Ag<sub>2</sub>ZnGa<sub>2</sub> in P-3m1, no. 164
functional: MACE-MPA-0 (machine-learned potential)
shear modulus (VRH average): 12.53 GPa
aggregate Young's modulus Y (VRH): 35.26 GPa
elastic constant C<sub>11</sub>: 84.91 GPa
elastic constant C<sub>12</sub>: 50.92 GPa
elastic constant C<sub>13</sub>: 46.66 GPa
elastic constant C<sub>33</sub>: 110.2 GPa

Li<sub>5</sub>VO<sub>5</sub> in C2/m, no. 12
functional: PBEsol
shear modulus (VRH average): 70.90 GPa
aggregate Young's modulus Y (VRH): 174.3 GPa
isotropic Poisson ratio (VRH): 0.229
longitudinal wave velocity of the polycrystalline aggregate: 8.371 km/s
speed of sound (shear waves, polycrystal): 4.963 km/s